First-principles data

With r2SCAN + T-matrix and Boltzmann transport, we obtain for Si-site Fe in zinc-blende carborundum (charge +2, 2 unpaired electrons, no free-carrier scattering, 1e20 defects/cm³) (remark: this method missed its lab check on dopants that give free carriers; the defect's scattering is probably a little low; leaves out scattering by the defect's spin or reorientation; may not be converged in the phonon mesh) a κ_L (300 K, boundary MFP 20 nm) of 29.2 W m-1 K-1, a κ_L (300 K, boundary MFP 100 nm) of 63.9 W m-1 K-1 and a κ_L (300 K, boundary MFP 1000 nm) of 120 W m-1 K-1.
Calculations on the band of the Si-H stretch of SiH bonded to three Ru (one mode per cell) at the reacting site before the step SiH3* → SiH2* + H* (earlier: SiH4 dissociates at its bond to H) on Ru(0001) with no preadsorbed species (1.0 nm² cell) with rev-vdW-DF2 (remark: such values missed their lab check in r2SCAN+rVV10; other bonds also changed, which the equation doesn't show) yield an ω_harm of 2140 cm-1.
Calculations on O solute at the Al Σ5(210)[001] STGB (fcc) (interstitial, 2.8 solute atoms per nm²) with PBEsol + Landauer transport (remark: the same calculation in r2SCAN missed its lab check on pure metals' clean boundaries; may not be converged) yield a solute-induced increase in specific grain boundary resistance of 0.14 fΩ m², a specific resistance (resistance × area) of 0.526 fΩ m², a mean reflection coefficient for electrons of 44.0 % and an area-normalized Landauer conductance of 0.8360 ×10¹⁵ S/m².
With LAK on r2SCAN geometries, we obtain for an O atom (bonded to 3 Ga and 1 Zn; 2.96 Å from the defect) at interstitial H (charge -1; as H on metal; nearest metals Ga at 1.7 Å, Zn at 1.8 Å, Ga at 2.8 Å, Ga at 3.0 Å and Ga at 3.1 Å) in amorphous In-Ga-Zn-O (In:Ga:Zn = 1:4:1) (remark: such values missed their lab check; a learned potential made the glass; usually not the lowest form at this charge) a C_Q(¹⁷O) of 3.56 MHz.
With HSE06 on r2SCAN geometries, we obtain for a Zn atom (bonded to 4 O; 3.70 Å from the defect) at an O vacancy holding two H (charge 0; as two H on metals; the missing O was bonded to 1 In, 1 Ga and 1 Zn; nearest metals Ga at 1.7 Å, Zn at 2.1 Å, In at 2.2 Å, Zn at 3.4 Å and Ga at 3.5 Å) in amorphous In-Ga-Zn-O (In:Ga:Zn = 2:1:2) (remark: such values missed their lab check; a learned potential made the glass) a ⁶⁷Zn quadrupole coupling constant (C_Q) of 20.7 MHz.
With r2SCAN on HSE06 geometries, we obtain for a defect pair of H at an interstitial site and Mg-site Al in rock-salt magnesium monoxide (charge +1, spin 1/2, about Cs symmetry, nucleus: Mg with 1 H at 1.87 Å and 6 O at 2.07 to 2.20 Å, 1.87 Å from the atom with the most spin, mean of 2 alike) (remark: this charge is never the stable one) a ²⁵Mg nuclear quadrupole coupling constant of -1.92 MHz and a Voronoi spin population of the atom of -0.001 electrons.
With ωB97X-D3(BJ), we obtain for gaseous AlH(CH3)(NH2) a magnitude of the dipole moment of 1.06 D.
With r2SCAN meta-GGA, we obtain for Ni at an interstitial site in rhombohedral perovskite lanthanum aluminum oxide a nearest-neighbour Ni–O distance, charge state +3 of 1.79 Å, a nearest-neighbour Ni–O distance, charge state +2 of 1.84 Å, a nearest-neighbour Ni–O distance, charge state +1 of 1.95 Å and a nearest-neighbour Ni–O distance, charge state 0 of 1.93 Å.
Calculations on the wet-etch step in which HF in water breaks the Si-N bond of the SiCN cluster model SiF₃-NHCH₃ (3 further explicit waters, etchant at 1 mol/L, associative path) with ωB97M-V/SMD//B3LYP-D4 (remark: this method missed its lab check; in ωB97M-V/SMD it lies below a neighboring minimum, so is no barrier from that side) yield a ΔG(TS2, 2 H transfers) vs. separated reactants at 25 °C of -4.6 kJ/mol.
Calculations on a freestanding 4-nm-thick (111)-oriented thin film of cobalt metal (Co) in Fm-3m (20 atomic layers) with r2SCAN on rescaled PBEsol geometries (remark: this method missed its lab check on elements' work functions) yield a workfunction ϕ of 5.11 eV.
Calculations on a Zn atom (bonded to 5 O; to 4 O without the defect; 3.67 Å from the defect) at interstitial H (charge -1; as a hydroxyl; nearest metals Zn at 2.5 Å, Zn at 2.5 Å, Zn at 2.5 Å, Zn at 2.6 Å and Zn at 3.1 Å) in non-crystalline In-Zn oxide of metal composition In:Zn = 1:5 with r2SCAN meta-GGA (remark: such values missed their lab check; a learned potential made the glass; it may ionize in a larger cell; metals trap two of the electrons, and in HSE06 such forms are almost never as stable as charge +1; the sign means little, as η is near 1) yield a ⁶⁷Zn quadrupole coupling constant (C_Q) of 13.0 MHz and a quadrupolar asymmetry of 0.99.
With HSE06 ΔSCF on r2SCAN geometries, we obtain for a defect pair of H at an interstitial site and Sn-site K in α-tin(II) oxide (charge 0, atom: O with 1 H at 0.98 Å, 3 Sn at 2.28 to 2.39 Å and 1 K at 2.79 Å, 1.0 Å from the defect) (remark: such values missed their lab check) an O 1s XPS chemical shift relative to the defect-free host of 1.41 eV.
Calculations on gaseous ReClF5 with ωB97X-D3(BJ) yield a magnitude of the dipole moment of 1.09 D.
With collision-limit rate theory on ωB97M-V//ωB97X-D3(BJ), we obtain for the gas-phase insertion ScCp2Cl + SiCl2 → Sc(SiCl3)Cp2 (remark: this method missed its lab check on rates; no saddle was found, and the real rate may be far lower; may be far slower at low pressure; the bond is only partly broken in the product) an upper-bound log₁₀[k_∞(100 °C)/(cm³ molec⁻¹ s⁻¹)] of -9.6, an upper-bound log₁₀[k_∞(200 °C)/(cm³ molec⁻¹ s⁻¹)] of -9.5, an upper-bound log₁₀[k_∞(300 °C)/(cm³ molec⁻¹ s⁻¹)] of -9.5 and an upper-bound log₁₀[k_∞(400 °C)/(cm³ molec⁻¹ s⁻¹)] of -9.5.
Calculations on SiHCl₃(ad) → SiHCl₂(ad) + Cl(ad) on RuSi(110) (CsCl prototype, Ru/Si-terminated) with TMM precoverage 2.1 nm⁻² (0.97 nm² cell, tmm: trimethylenemethane) with optB88-vdW//rev-vdW-DF2 (remark: not checked against measurements; it may split as it lands) yield a reaction energy E_rxn, non-interacting separate adsorbates of -1.16 eV.
With r2SCAN+rVV10, we obtain for As substituting for Si at the coincidence interface of B20 CoSi(001) with two sheets of graphene (one solute atom per 0.77 nm², matched at 4:15 surface cells, rotated by 15°, graphene strained by 0.8% and -3%) (remark: not checked against measurements; an idealized interface, with no sites tried inside the graphene; r2SCAN probably overstates its magnetism; may not be fully relaxed; the host has moments that may be an artifact; the interface was relaxed in a higher electronic state) a segregation energy at the most stable site, relative to a substitutional site in bulk CoSi (negative = favorable segregation) of -1.59 eV.
With r2SCAN on HSE06 geometries, we obtain for a defect pair of N-site C and Al-site Be in w-aluminium nitride (charge +1, spin 1/2, about Cs symmetry, nucleus: N with 4 Al at 1.85 to 1.91 Å, 3.16 Å from the atom with the most spin, mean of 2 alike) (remark: this charge is never the stable one; in a test radical the isotropic part was over 25% off the all-electron value) a ¹⁴N isotropic hyperfine coupling constant of 7.03 MHz and a nitrogen-14 anisotropic hyperfine parameter (A∥ − a)/2 of 2.21 MHz.
With transition-state theory on rev-vdW-DF2//r2SCAN+rVV10, we obtain for the etch step Cl2(g) → Cl (on the site's neighbour Si) + Cl (on the site's own Si), with the surface's Si-Si parted (the first reaction of Cl2 near the Si-Si back bond of (*Si)(*SiH)2SiH) on Si(110) with a monolayer of H (one on each outermost Si atom) (1.25 nm² cell) (remark: r2SCAN+rVV10 missed its lab check on barriers; another bond may react more easily) a base-10 logarithm of the reaction rate in s⁻¹ per unoccupied site, starting from the gaseous reactant at 1 Torr and 25 °C of -2.0, a base-10 logarithm of the reaction rate in s⁻¹ per unoccupied site, starting from the gaseous reactant at 1 Torr and 250 °C of 0.1, a base-10 logarithm of the reaction rate in s⁻¹ per unoccupied site, starting from the gaseous reactant at 1 Torr and 600 °C of 1.4, a decadic logarithm of the barrier-crossing rate constant in s⁻¹ from the adsorbed state at 25 °C of 4.1, a decadic logarithm of the barrier-crossing rate constant in s⁻¹ from the adsorbed state at 250 °C of 7.6 and a decadic logarithm of the barrier-crossing rate constant in s⁻¹ from the adsorbed state at 600 °C of 9.5.
Calculations on Al(hfac)Cl2 adsorbed on Al/Cu-terminated θ-CuAl2(101) (hfac: hexafluoroacetylacetonate) with rev-vdW-DF2 (remark: the surface itself rearranges) yield a shortest Cl-Al distance (adsorbate Cl, surface Al) of 2.54 Å, a shortest C-Al distance (adsorbate C, surface Al) of 2.07 Å, a shortest O-Al distance (adsorbate O, surface Al) of 1.94 Å, a d_max(Al-Cl) within the adsorbate of 2.23 Å, a d_max(Al-O) within the adsorbate of 1.83 Å and a d_max(O-C) within the adsorbate of 1.50 Å.
Calculations on SiH₂I₂(a) → SiH₂I(a) + I(a) on Si-terminated NiSi₂(111) predosed to a coverage of 8.7 Cl atoms/nm² (1.15 nm² cell) with rev-vdW-DF2 (remark: this method missed its lab check on clean surfaces' barriers; the surface itself rearranges; the layer rearranges into a higher form than its reference, and a lower one may exist; an adsorbed state may be short-lived; the barrier may be too high, as the path starts above the reactants' lowest state) yield a transition-state energy relative to the separately adsorbed products of 0.99 eV.
With r2SCAN meta-GGA, we obtain for Al-site Re in platinum dialuminide (PtAl₂) in Fm-3m (remark: not checked against measurements) a solution energy of Re relative to bulk Re and bulk Al of 2.82 eV.
Calculations on Ga-site Pd in zinc-blende gallium monoarsenide (charge 0, spin 3/2, about Td symmetry, nucleus: Ga with 4 As at 2.45 Å, 6.92 Å from the atom with the most spin, mean of 12 alike) with r2SCAN on HSE06 geometries (remark: the ground state is unsure) yield a Voronoi spin population of the atom of 0.001 electrons.
Calculations on O-site Se in monoclinic hafnium dioxide (charge +3, spin 1/2, on the O site with 3 Hf at a mean 2.08 Å, about C1 symmetry, nucleus: O with 4 Hf at 2.12 to 2.39 Å, 3.14 Å from the atom with the most spin) with PBEsol on HSE06 geometries (remark: this charge is never the stable one) yield a ¹⁷O Fermi contact term of -4.83 MHz, an anisotropic part b of the ¹⁷O hyperfine interaction (A∥ = a_iso + 2b) of -4.72 MHz, a quadrupolar coupling constant χ of oxygen-17 of -0.68 MHz and a Voronoi spin population of the atom of 0.037 electrons.
Calculations on the reaction H2S → SH* + H* (dissociative adsorption) on bare TiN(100) facet (1.16 nm² cell) with rev-vdW-DF2//r2SCAN+rVV10 (remark: not checked against measurements) yield an E(product, best site found) − E(separated reactants) of -0.83 eV.